Computed values

Within optB88-vdW//rev-vdW-DF2, SiH<sub>3</sub>SiHSiH<sub>3</sub>/CoSi(100) (Co/Si termination, Cp precoverage 1.9 nm⁻²) (1.56 nm² cell) (remark: the same calculation in rev-vdW-DF2 missed its lab check on clean surfaces) is found to have a formation energy (against SiH4(g) and H2(g)) of -2.80 eV. OOH adsorbed on Ru(0001) precovered with 1.9 chd per nm² (1.59 nm² cell, chd: 1,3-cyclohexadiene) was studied in rev-vdW-DF2 (remark: this method missed its lab check on clean surfaces; an adsorbed state may be short-lived), where its formation energy (against H2O(g) and H2(g)) equals 2.81 eV. Within hybrid DFT (HSE06), interstitial O near the interface of SiO2 on 4H-SiC(11-20) (7.4 Å into the 4H-SiC from interface 2, bonded to 1 C + 1 Si at charge 0, bonded to 4 Si at charge -2, Fermi level at the VBM of 4H-SiC, against O2 molecules) (remark: one site in one model; not checked against measurements) is found to have a formation energy (charge 0) of 1.03 eV, a formation energy (charge -1) of 4.54 eV and a formation energy (charge -2) of 6.24 eV. H_i near Al<sub>2</sub>O<sub>3</sub>/As-terminated GaAs(001) (1.0 Å into the GaAs from interface 2, the lower As-terminated (001) face of GaAs against Al2O3, bonded to 1 As at charge +1, bonded to 1 As at charge -1, Fermi level at the VBM of GaAs, against H2 molecules) was studied in HISS (remark: one site in one model; not checked against measurements), where its formation energy (charge +1) equals -0.97 eV, its formation energy (charge 0) equals 0.34 eV and its formation energy (charge -1) equals 1.16 eV. Within HISS, vacant O site near the junction of Al<sub>2</sub>O<sub>3</sub> with the (001) surface of Si (1.0 Å into the amorphous Al2O3 from interface 2, the lower (001) face of Si against Al2O3, at a site bonded to 2 Al + 1 Si, Fermi level at the VBM of Si, against O2 molecules) (remark: one site in one model; not checked against measurements) is found to have a formation energy (charge +1) of 5.44 eV. amorphous indium germanium oxide (In:Ge = 5:1 in atomic ratio) with interstitial hydrogen (mean over sites, Fermi level at the conduction band minimum, against ½H2) was studied in hybrid DFT (HSE06) (remark: a learned potential made the glass; not checked against measurements), where its formation energy (charge +1) equals -1.16 eV and its formation energy (charge -1, counting only the hydride at -1) equals 1.46 eV. interstitial O near the interface of amorphous Al2O3 on bixbyite In2O3(001) (0.4 Å into the amorphous Al2O3 from interface 2, bonded to 2 Al + 1 In at charge +2, bonded to 4 Al at charge -2, Fermi level at the VBM of bixbyite In2O3, against O2 molecules) was studied in HISS (remark: one site in one model; its depth differs with its charge; not checked against measurements), where its formation energy (charge -2) equals 7.28 eV. interstitial H in amorphous In-Nb oxide (In:Nb = 5:1) (mean over 3 sites with 2 In + 1 Nb around the hydroxyl's O, Fermi level at the conduction band minimum, against ½H2) was studied in hybrid DFT (HSE06) (remark: a learned potential made the glass; not checked against measurements; single trapped electrons weren't searched, and may be lower in hybrids), where its formation energy (charge +1) equals -0.57 eV. Cu(CH3C(O)CHC(CH2)O)(acac) adsorbed on Al/Cu-terminated θ-CuAl2(101) (acac: acetylacetonate) was studied in rev-vdW-DF2 (remark: this method missed its lab check; some starts fell apart, so it may be short-lived), where its formation energy (against Cu(s), CH4(g), H2O(g) and H2(g)) equals 7.87 eV. atomic H on Al-terminated Al<sub>3</sub>Ti(110) with 21.4 H per nm² preadsorbed (1.4 nm² cell) was studied in r2SCAN+rVV10//rev-vdW-DF2 (remark: the same calculation in rev-vdW-DF2 missed its lab check on clean surfaces; the surface itself rearranges), where its formation energy (against H2(g)) equals 0.10 eV and its change in adsorption energy from the clean surface (positive if weaker) equals 0.28 eV. Within HISS, interstitial H near the interface of Al2O3 on In-terminated InP(001) (1.7 Å into the InP from interface 2, the lower cation-terminated (001) face of InP against Al2O3, bonded to 1 P at charge +1, bonded to 1 P at charge -1, Fermi level at the VBM of InP, against H2 molecules) (remark: one site in one model; not checked against measurements) is found to have a formation energy (charge +1) of -0.92 eV and a formation energy (charge 0) of 0.90 eV. interstitial Si near the interface of SiO2 on Si(001) (model 3) (1.0 Å into the amorphous SiO2 from interface 1, bonded to 3 O at charge +2, bonded to 1 H + 3 Si at charge 0, Fermi level at the VBM of Si, against Si) was studied in HISS (remark: one site in one model; not checked against measurements), where its formation energy (charge +2) equals 2.38 eV. the cyclo-CCCHCHCHCH adsorption structure on Rh(100) was studied in rev-vdW-DF2 (remark: this method missed its lab check), where its formation energy (against CH4(g) and H2(g)) equals 5.35 eV. SiH<sub>2</sub>Cl/CoSi<sub>2</sub>(111) (Si termination, CO precoverage 3.6 nm⁻²) (1.12 nm² cell) was studied in optB88-vdW//rev-vdW-DF2 (remark: the same calculation in rev-vdW-DF2 missed its lab check on clean surfaces), where its formation energy (against SiH4(g), HCl(g) and H2(g)) equals -1.40 eV and its change in adsorption energy from the clean surface (positive if weaker) equals 0.32 eV. CHCHCHCHCCH on the mixed hafnium/nitrogen-terminated HfN (100) surface was studied in optB88-vdW//rev-vdW-DF2 (remark: the same calculation in rev-vdW-DF2 missed its lab check), where its formation energy (against CH4(g) and H2(g)) equals 6.23 eV. Within optB88-vdW//rev-vdW-DF2, Al(ads) on Mo(110) predosed with Al to 14.3 atoms per nm² (1.75 nm² cell) (remark: the same calculation in rev-vdW-DF2 missed its lab check on clean surfaces) is found to have a formation energy (against Al(s)) of -0.07 eV.